{"compound": "hexagonal zirconium selenide ZrSe", "space_group": "P6_3/mmc, no. 194", "system": "Zr-site Hf (HfZr), 1 in every 18 substituted", "method": "GGA-PBE", "ΔE_sub [eV]": 0.5}
{"compound": "MgSn2O3", "space_group": "P21/m", "system": "Ga substituting for Mg, 1 in 4", "method": "GGA-PBE", "ΔE_sub [eV]": 2.8}
{"compound": "triclinic ordered Ge0.4Si0.6", "space_group": "P-1, no. 2", "system": "Ge-site As (AsGe) (next to 2 Ge and 2 Si), 1 in every 16 substituted", "method": "GGA-PBEsol", "remark": "doubtful: it includes the strain energy of another functional's geometry", "ΔE_sub [eV]": 0.4}
{"compound": "cubic nickel copper silicide NiCuSi", "space_group": "F-43m, no. 216", "system": "Cu-site Ag (AgCu), 1 in every 8 substituted", "method": "GGA-PBEsol", "ΔE_sub [eV]": 0.7}
{"compound": "tetragonal Pt-Ga-Sn compound Pt6GaSn", "space_group": "P4/mmm, no. 123", "system": "Sn-site As (AsSn), 1 in every 4 substituted", "method": "PET-MAD-S 1.6 (machine-learned potential)", "ΔE_sub [eV]": 1.3}
{"compound": "Ge3Si3N8", "space_group": "Imm2", "system": "In substituting for Ge (4-fold site), 1 in 6", "method": "PBE+D3(BJ)", "remark": "doubtful: it includes the strain energy of another functional's geometry", "ΔE_sub [eV]": 2.8}
{"compound": "tetragonal Na2KBN2", "space_group": "I4/mmm, no. 139", "system": "Na-site Zn (ZnNa), 1 in every 10 substituted", "method": "DFT-LDA", "remark": "doubtful: it includes the strain energy of another functional's geometry", "ΔE_sub [eV]": 1.5}
{"compound": "YOI", "system": "O-site Cl (ClO) in a sheet, 1 in every 8 substituted", "method": "GGA-PBEsol", "ΔE_sub [eV]": 6.0}
{"compound": "orthorhombic ordered K0.75Li0.25Ge", "space_group": "Pnma, no. 62", "system": "K-site Na (NaK) (16-fold site), 1 in every 12 substituted", "method": "GGA-PBEsol", "ΔE_sub [eV]": 0.4}
{"compound": "rhombohedral ordered Mg0.6Zn0.4O", "space_group": "R-3m, no. 166", "system": "Zn-site Al (AlZn), 1 in every 8 substituted", "method": "r²SCAN", "ΔE_sub [eV]": -1.2}
{"compound": "YTh3P8", "space_group": "Pm", "system": "As substituting for P (site 7 of 8), 1 in 16", "method": "SevenNet-0 (machine-learned potential)", "ΔE_sub [eV]": 0.2}
{"compound": "orthorhombic Sb2Se3", "space_group": "Pnma, no. 62", "system": "Se-site I (ISe) (2-fold site), 1 in every 24 substituted", "method": "PET-OMAD-S+D3(BJ) (machine-learned potential)", "ΔE_sub [eV]": -0.2}
{"compound": "GaAlAs2", "space_group": "P3m1", "system": "Hg substituting for Al, under -0.8% of biaxial strain in the (0001) plane, 1 in 9", "method": "r²SCAN", "remark": "doubtful: it includes the strain energy of another functional's geometry", "ΔE_sub [eV]": 2.3}
{"compound": "trigonal MoWS2Te2", "space_group": "P3m1, no. 156", "system": "Te-site Bi (BiTe) (next to 3 Mo), 1 in every 8 substituted", "method": "DFT-LDA", "remark": "doubtful: it includes the strain energy of another functional's geometry", "ΔE_sub [eV]": 1.2}
{"compound": "CuGaSe2", "space_group": "P-4m2", "system": "Si substituting for Ga, 1 in 8", "method": "PET-OMAD-S (machine-learned potential)", "ΔE_sub [eV]": 1.2}
{"compound": "baddeleyite TiO2", "system": "Ti-site Zr (ZrTi), 1 in every 8 substituted", "method": "GGA-PBEsol", "remark": "doubtful", "ΔE_sub [eV]": -1.0}